First-principles data

monoclinic Tl3Cr2PuTe6 (C2/m) was studied in HSE06, where its theoretical E_gap equals 0.00 eV.
Within r²SCAN+rVV10, K3I2Br (P-3m1) is found to have a theoretical E_gap of 4.45 eV.
Within HSE06, orthorhombic Ba5SiSb2 (Pnma) is found to have a theoretical E_gap of 0.92 eV.
C40 CrSi2 (P6222) was studied in GW (G₀W₀@r²SCAN), where its theoretical E_gap equals 0.53 eV. When it is measured, the band gap is 0.35 eV (C40, thermal gap, resistivity and Hall effect).
monoclinic Rb3Tl2InI6 (C2/m) was studied in r²SCAN+rVV10, where its theoretical E_gap equals 2.88 eV.
Ba6Bi2Te3O18 (Immm) was studied in HSE06, where its theoretical E_gap equals 3.15 eV.
orthorhombic EuLuCuS3 (Cmcm) was studied in HSE06, where its theoretical E_gap equals 1.53 eV.
KCaScBr6 (P-31c) was studied in HSE06, where its theoretical E_gap equals 4.82 eV.